First-principles data

With transition-state theory on r2SCAN+rVV10, we obtain for the reaction O-H* + MoO2Cl2 → O-MoO2Cl* + HCl at a full inhibitor layer of (dimethylamino)trimethylsilane (bound by SiMe3(NMe2) + H* → SiC3H9* + C2H7N; 0.7 per nm²) on methylated amorphous SiO2 with 2.8 Si-CH3/nm² and 1.4 OH/nm² (model of SiOCH) (lateral cell area 1.45 nm², under 10 Pa of gas) (remark: not checked against measurements; one patch of a glass that a learned potential made; the slab may have a lower form; with estimated vibrations) a base-10 logarithm of the per-site net rate in s⁻¹ at 250 °C, assuming no competing reactions of -5.9, a base-10 logarithm of the per-site net rate in s⁻¹ at 400 °C, assuming no competing reactions of -4.6 and a base-10 logarithm of the per-site net rate in s⁻¹ at 550 °C, assuming no competing reactions of -3.8.